DFT results

ordered Sn₀.₁₂₅Ge₀.₁₂₅Si₀.₇₅ (space group R3m) was studied in LDA, where its shear modulus (VRH average) equals 53.39 GPa, its Hill-averaged Young's modulus equals 132.0 GPa, its elastic stiffness constant C11 equals 161.5 GPa, its elastic stiffness constant C12 equals 48.94 GPa and its elastic stiffness constant C13 equals 40.23 GPa.